Computed values

At the PET-OMat-S (machine-learned potential) level, monoclinic Ni8Cu3 in C2/m shows a ΔH_f of 0.03 eV per atom.

According to PET-OMAD-S+D3(BJ) (machine-learned potential), monoclinic ordered In0.5Ga1.5Te5 in Cm has a ΔH_f of -0.17 eV per atom.

At the rVV10 level, a sheet of Hf4ZrSe8Te2 in Cm (1 layer) shows a ΔH_f of -1.07 eV per atom.

According to DFT-LDA, monoclinic Au2AlGaGe2Se8 in C2 (remark: doubtful: it includes the strain energy of another functional's geometry) has a ΔH_f of -0.32 eV per atom.

At the SevenNet-l3i5 (machine-learned potential) level, Ta3GeSi5 in C2 shows a ΔH_f of -0.43 eV per atom.

At the r2SCAN+SOC level, tetragonal CuIn2PSe2 in I-4m2 shows a ΔH_f of -0.49 eV per atom.

At the GGA-PBEsol level, tetragonal Mg2Sc2Pd in I4/mmm shows a ΔH_f of -0.37 eV per atom.

At the DFT-LDA level, tetragonal V2MoRu3 in P4/mmm (remark: doubtful: it includes the strain energy of another functional's geometry) shows a ΔH_f of -0.12 eV per atom.

At the rVV10 level, a sheet of AuBi2F12 in P-1 (1 layer) shows a ΔH_f of -1.66 eV per atom.

According to HSE06 hybrid DFT, trigonal NiPt7Sn8 in P-3m1 (remark: doubtful: it includes the strain energy of another functional's geometry) has a ΔH_f of -0.66 eV per atom.

At the HSE06 hybrid DFT level, Ce2CuPtIn in Pmc21 (remark: doubtful: it includes the strain energy of another functional's geometry) shows a ΔH_f of -0.72 eV per atom.

According to GGA-PBEsol, Pd6ZnIn5 in C2/m (remark: doubtful: it relaxed to a cell whose proportions differ from the given one's by over 8%) has a ΔH_f of -0.53 eV per atom.

At the PET-OMAD-S (machine-learned potential) level, hexagonal ScPtSn in P-62m shows a ΔH_f of -1.04 eV per atom.

At the rMS-RPBEl level, rhombohedral SnLa2PbO6 in R3 (remark: doubtful: it includes the strain energy of another functional's geometry) shows a ΔH_f of -2.26 eV per atom.

At the SevenNet-0 (machine-learned potential) level, Ga2Al2SbP3 in Pm shows a ΔH_f of -0.41 eV per atom.

According to HSE06 hybrid DFT, tetragonal AgCu15Al4 in P4/mmm has a ΔH_f of -0.13 eV per atom.

At the WC level, SrCaIrPtSn4 in Amm2 (remark: doubtful: it includes the strain energy of another functional's geometry) shows a ΔH_f of -0.69 eV per atom.

According to optB88-vdW, monoclinic Ti2WCo3AlGe2 in Pm (remark: doubtful: it includes the strain energy of another functional's geometry) has a ΔH_f of -0.30 eV per atom.

At the optPBE-vdW level, Pt2PdNi6 in P42/mnm (remark: doubtful: it includes the strain energy of another functional's geometry) shows a ΔH_f of -0.02 eV per atom.

According to MACE-MPA-0 (machine-learned potential), trigonal CaIr2O6 in P-31m has a ΔH_f of -1.43 eV per atom.

At the r2SCAN+D3(BJ) level, monoclinic In7GaSe5S3 in Pm shows a ΔH_f of -0.70 eV per atom.

According to MACE-MPA-0+D3(BJ) (machine-learned potential), triclinic Al3InGa6P10 in P1 has a ΔH_f of -0.43 eV per atom.

According to r2SCAN+rVV10, monoclinic BaNi3P2 in C2/m has a ΔH_f of -0.75 eV per atom.

At the HSE06 hybrid DFT level, orthorhombic La2YAg6Al6 in Fmmm shows a ΔH_f of -0.35 eV per atom.

At the HSE06 hybrid DFT level, monoclinic Li2Ga2Se3S in C2 shows a ΔH_f of -1.07 eV per atom.

At the OFR2 level, tetragonal Hf4MoWSi4 in P4/m shows a ΔH_f of -0.74 eV per atom.

According to PET-OMAD-S (machine-learned potential), a 2D slab of monoclinic HfTaSSe3 in Pm (1 layer) (remark: doubtful: it includes the strain energy of another functional's geometry) has a ΔH_f of -1.10 eV per atom.

According to HSE06 hybrid DFT, tetragonal CaFeIrP2 in I-4m2 (remark: doubtful: it includes the strain energy of another functional's geometry) has a ΔH_f of -0.67 eV per atom.

At the r2SCAN meta-GGA level, orthorhombic Ca3Ag6Sn5Si in Fmm2 shows a ΔH_f of -0.29 eV per atom.

According to HSE06 hybrid DFT, rhombohedral MgYPt4Al2 in R-3m (remark: doubtful: it includes the strain energy of another functional's geometry) has a ΔH_f of -1.16 eV per atom.

At the r2SCAN meta-GGA level, orthorhombic LaCuS2 in Pnma shows a ΔH_f of -1.65 eV per atom.

According to GGA-PBEsol, rhombohedral Cr3W3Pt2 in R32 has a ΔH_f of -0.02 eV per atom.